Simulation summary

Cu2AlTeSe2 in Cm, P substituting for Te, 1 in 6 / HSE06 / electronic density of states near the Fermi level (within about 0.4 eV) 0.464 states/eV per atom
wolframite-type scandium tantalate in No. 13, chromium on the scandium site, 1 out of 4 / GGA-PBEsol / M_tot per cell 3 μB / largest on-site spin moment 2.487 μB
CdZn3O4 in No. 31, silver on the cadmium site, 1 out of 4 / r²SCAN / M_tot per cell 0.999 μB / largest on-site spin moment 0.265 μB
RaPo3 in No. 127, arsenic on the polonium site (6-fold site), 1 out of 24 / r²SCAN+D3(BJ) (remark: doubtful: the moment doesn't fit the electron count, so bands are partly filled on this k-mesh) / M_tot per cell 0.763 μB / largest on-site spin moment 0.241 μB